Q: What does DFT (r2SCAN) give for Pa₃Ge in Pm-3m?
A: The magnetic moment is 0.00 μB/atom.

Q: What does r2SCAN+rVV10 give for RhGaSe₃ in R3m?
A: The magnetic moment is 0.00 μB/atom.

Q: What does r2SCAN+rVV10 give for SbAs₃O₆ in P4₃32?
A: The magnetic moment is 0.00 μB/atom.

Task: estimate the DFT (r2SCAN) result for Nb₈Mn₃O₁₆ in Pmna.
Answer: magnetic moment 0.50 μB/atom

Q: What does DFT (r2SCAN) give for BeGeSi₅N₈ in Pm?
A: The magnetic moment is 0.00 μB/atom.

Q: What does hybrid DFT (HSE06) give for Gd₂NH₃ in Pn-3m (remark: the magnetic order is undecided)?
A: The magnetic moment is 0.00 μB/atom.

Task: estimate the r2SCAN+rVV10 result for CaY2Te4 in R-3m.
Answer: magnetic moment 0.00 μB/atom

Q: What does vdW-DF-cx give for β-gallium selenide in P6₃/mmc?
A: The magnetic moment is 0.00 μB/atom.

Q: What does DFT (r2SCAN) give for ThCr2Si2-type Co₂SrSi₂?
A: The magnetic moment is 0.00 μB/atom.

Q: What does r2SCAN+rVV10 give for KRu4Ga2Al3 in P4/nmm?
A: The magnetic moment is 0.00 μB/atom.

Task: estimate the hybrid DFT (HSE06) result for HgTlF₃ in Pnma.
Answer: magnetic moment 0.00 μB/atom

Task: estimate the HSEsol result for Al₂Ga₃Sc₄La₆BO₂₄ in I-4.
Answer: magnetic moment 0.00 μB/atom